Computed values

compound, space group, case, functional, result, experimental value
BiSeBr, Pmn21, -, r²SCAN+rVV10, density 6.63 g cm⁻³; formation energy ΔEcp relative to the most competing phases 39 meV per atom; atomisation energy per atom 2.84 eV per atom, "BiSeBr (Pnma): density 6.94 g/cm³ (298 K, X-ray)"
Au3Cs3Hg, No. 189, -, optB86b-vdW, density 6.71 g cm⁻³, -
KCoTiO4, C2, -, r²SCAN+rVV10, density 3.90 g cm⁻³; formation energy ΔEcp relative to the most competing phases 18 meV per atom; atomisation energy per atom 5.56 eV per atom, -
LaO4Rb5, No. 59, -, r²SCAN, density 3.97 g cm⁻³; formation energy ΔEcp relative to the most competing phases 8 meV per atom; atomisation energy per atom 3.66 eV per atom, -
CuNiZn, No. 107, -, GGA-PBEsol, density 9.04 g cm⁻³; density of states at the Fermi level 0.37 per eV per atom, -
rhombohedral NaAsF6, R-3, -, r²SCAN, density 3.25 g cm⁻³; formation energy ΔEcp relative to the most competing phases -184 meV per atom; atomisation energy per atom 3.74 eV per atom, -
Ge2Pd, No. 64, -, r²SCAN, density 8.01 g cm⁻³; atomisation energy per atom 4.09 eV per atom; density of states at the Fermi level 0.338 per eV per atom, -
LiO2, I4/mmm, -, optB86b-vdW, density 2.11 g cm⁻³; formation energy ΔEcp relative to the most competing phases 104 meV per atom, -
BiCsF6, No. 148, -, r²SCAN+rVV10, density 5.34 g cm⁻³; formation energy ΔEcp relative to the most competing phases -123 meV per atom; atomisation energy per atom 3.53 eV per atom, -
Ge3La3Ni2, No. 166, -, r²SCAN, density 6.65 g cm⁻³; atomisation energy per atom 4.82 eV per atom; density of states at the Fermi level 1.048 per eV per atom, -
BiAsTeSe2, R3m, -, rev-vdW-DF2, density 6.84 g cm⁻³; formation energy ΔEcp relative to the most competing phases 4 meV per atom, -
K3CuAu2As2, C2/m, -, r²SCAN, density 5.70 g cm⁻³; formation energy ΔEcp relative to the most competing phases -10 meV per atom; atomisation energy per atom 2.91 eV per atom, -
Al2CuNi, No. 225, -, r²SCAN, density 5.97 g cm⁻³; formation energy ΔEcp relative to the most competing phases 22 meV per atom; atomisation energy per atom 4.40 eV per atom; density of states at the Fermi level 0.22 per eV per atom, -
ordered Zr0.5Ti0.5C, No. 166, -, r²SCAN, density 5.83 g cm⁻³; formation energy ΔEcp relative to the most competing phases 64 meV per atom; atomisation energy per atom 7.33 eV per atom; density of states at the Fermi level 0.13 per eV per atom, -
IrPd2Th, No. 123, -, r²SCAN, density 14.61 g cm⁻³; atomisation energy per atom 6.14 eV per atom; density of states at the Fermi level 0.423 per eV per atom, -
NaSbSe2, No. 9, -, r²SCAN+rVV10, density 4.62 g cm⁻³; atomisation energy per atom 3.07 eV per atom, "NaSbSe2 (β, NaCl type, high-temperature modification, Fm-3m): density 4.73 g/cm³ (X-ray density)"
FHO, No. 19, -, r²SCAN+rVV10, density 2.23 g cm⁻³; formation energy ΔEcp relative to the most competing phases 665 meV per atom; atomisation energy per atom 2.50 eV per atom, -
Cl3GaMg, No. 221, -, r²SCAN+rVV10, density 2.83 g cm⁻³; formation energy ΔEcp relative to the most competing phases 137 meV per atom; atomisation energy per atom 3.33 eV per atom, -
NbSiZr, No. 139, -, r²SCAN, density 6.48 g cm⁻³; atomisation energy per atom 6.39 eV per atom; density of states at the Fermi level 0.446 per eV per atom, -
Zr2SiAsTe2, Pccm, -, r²SCAN+rVV10, density 6.42 g cm⁻³; formation energy ΔEcp relative to the most competing phases 19 meV per atom; atomisation energy per atom 5.12 eV per atom; density of states at the Fermi level 0.22 per eV per atom, -
BaSeCl6, R-3m, -, r²SCAN+rVV10, density 3.40 g cm⁻³; formation energy ΔEcp relative to the most competing phases 62 meV per atom; atomisation energy per atom 2.98 eV per atom, -
CuTe, No. 166, -, r²SCAN+rVV10, density 6.84 g cm⁻³; atomisation energy per atom 3.38 eV per atom; density of states at the Fermi level 0.581 per eV per atom, "CuTe (Pmmn): cohesive energy 578 kJ/mol (heats of formation); CuTe (orthorhombic, Pmmn): density 7.09 g/cm³ (298 K)"
F6HfPb, No. 67, -, r²SCAN, density 7.42 g cm⁻³; formation energy ΔEcp relative to the most competing phases -14 meV per atom; atomisation energy per atom 5.35 eV per atom, -
AuCd2F6Nb, No. 162, -, vdW-DF3-opt2, density 6.69 g cm⁻³; formation energy ΔEcp relative to the most competing phases 79 meV per atom; density of states at the Fermi level 0.08 per eV per atom, -
In2NaTe4, No. 97, -, r²SCAN+rVV10, density 5.35 g cm⁻³; formation energy ΔEcp relative to the most competing phases 111 meV per atom; atomisation energy per atom 2.81 eV per atom; density of states at the Fermi level 0.48 per eV per atom, -
B10Mg3, No. 12, -, r²SCAN, density 2.42 g cm⁻³; atomisation energy per atom 5.12 eV per atom; density of states at the Fermi level 0.112 per eV per atom, -
O7Pb2V2, No. 2, -, r²SCAN+rVV10, density 6.97 g cm⁻³; formation energy ΔEcp relative to the most competing phases 23 meV per atom; atomisation energy per atom 5.47 eV per atom, "O7Pb2V2 (chervetite, P21/c): density 6.49 g/cm³"
AuLaOTe, No. 129, -, r²SCAN, density 9.01 g cm⁻³; formation energy ΔEcp relative to the most competing phases 105 meV per atom; atomisation energy per atom 5.10 eV per atom, -
I2RuY2, No. 11, treated as non-magnetic, r²SCAN+rVV10, density 5.89 g cm⁻³; atomisation energy per atom 4.58 eV per atom; density of states at the Fermi level 0.111 per eV per atom, -
NaLiBr2, Pmc21, -, r²SCAN, density 2.66 g cm⁻³; formation energy ΔEcp relative to the most competing phases 53 meV per atom; atomisation energy per atom 3.05 eV per atom, -
NaReN2, P-6m2, -, r²SCAN, density 9.39 g cm⁻³; formation energy ΔEcp relative to the most competing phases 12 meV per atom; atomisation energy per atom 5.03 eV per atom, -
TlIrI6, R-3m, -, rev-vdW-DF2, density 5.57 g cm⁻³; formation energy ΔEcp relative to the most competing phases 141 meV per atom, -